First-principles data

Task: estimate the rev-vdW-DF2 result for CaPt2AlGe in No. 129 (remark: doubtful: it includes the strain energy of another functional's geometry).
Answer: formation energy -0.92 eV per atom

Q: What does PBEsol give for LaAuO in R-3m?
A: The formation energy is -2.13 eV per atom.

Task: estimate the r2SCAN result for Ac4Se2TeSH4 in No. 12.
Answer: formation energy -1.69 eV per atom

Task: estimate the PET-OMAD-S (machine-learned potential) result for Sn2SiGeTe6 in No. 157 (remark: doubtful: it includes the strain energy of another functional's geometry).
Answer: formation energy -0.12 eV per atom

Q: What does PBEsol give for V4C3 in R-3m?
A: The formation energy is -0.57 eV per atom.

Task: estimate the r2SCAN result for monoclinic BaBiO3 in C2/m.
Answer: formation energy -2.03 eV per atom

Q: What does rev-vdW-DF2 give for Nb3Al2C in No. 213?
A: The formation energy is -0.49 eV per atom.

Task: estimate the SevenNet-l3i5+D3(BJ) (machine-learned potential) result for Y4Hf2ZrO12 in P1.
Answer: formation energy -3.63 eV per atom

Task: estimate the optB88-vdW result for Pt4CuAg3Bi8 in No. 164 (remark: doubtful: it includes the strain energy of another functional's geometry).
Answer: formation energy -0.02 eV per atom

Task: estimate the HSE06 result for RhAsSe in No. 198.
Answer: formation energy -0.81 eV per atom

Q: What does PBEsol give for Ti3W4 in No. 166?
A: The formation energy is -0.03 eV per atom.

Q: What does SOGGA give for Cu4Al2InGaO8 in No. 12 (remark: doubtful: it includes the strain energy of another functional's geometry)?
A: The formation energy is -1.62 eV per atom.

Task: estimate the r2SCAN+rVV10+SOC result for La2PbI2 in No. 166.
Answer: formation energy -1.55 eV per atom

Task: estimate the HSE06 result for Sr3PdAl3Ge2 in P-62m.
Answer: formation energy -0.56 eV per atom

Q: What does r2SCAN give for Hf3AuGa3 in C2/m?
A: The formation energy is -0.56 eV per atom.

Task: estimate the PBEsol result for MnRhCoZn in No. 216.
Answer: formation energy -0.10 eV per atom